Computed values

amorphous SiO$_2$ with 4.1 OH per 100 Å² of surface, (cyclopentadienyl)tris(dimethylamido)hafnium adsorbed on a full inhibitor layer of 2,2,6,6-tetramethyl-3,5-heptanedione (enol) (bound by Hthd + OH* → C11H19O2* + H2O; 1.4 per nm²), 1.45 nm² cell by transition-state theory on r2SCAN+rVV10 (remark: not checked against measurements; one patch of a glass that a learned potential made; the reference layer relaxed to a lower form; the slab has a lower form; with estimated vibrations) → Arrhenius activation energy E$_a$,des for desorption of the intact molecule, T = 250 °C 0.77 eV, base-10 logarithm of the Arrhenius A factor for non-dissociative desorption in s⁻¹ at 250 °C 19.1, log10 of the molecular desorption rate constant in s⁻¹ at 150 °C 9.9, log10 of the molecular desorption rate constant in s⁻¹ at 250 °C 11.7, log10 of the molecular desorption rate constant in s⁻¹ at 350 °C 12.9
amorphous Si3N4 with 4.3 NH2 and 4.3 NH per nm², tricarbonyl(trimethylenemethane)ruthenium adsorbed on a full inhibitor layer of benzotriazole (bound by benzotriazole + NH2* → C6H4N3* + NH3; 3.4 per nm²), 1.16 nm² cell by transition-state theory on HSE06-D3(BJ)//r2SCAN+rVV10 (remark: not checked against measurements; one patch of a glass that a learned potential made; the slab has a lower form; with estimated vibrations) → Arrhenius activation energy E$_a$,des for desorption of the intact molecule, T = 250 °C 0.52 eV, log10 of the molecular desorption rate constant in s⁻¹ at 150 °C 11.4, log10 of the molecular desorption rate constant in s⁻¹ at 250 °C 12.6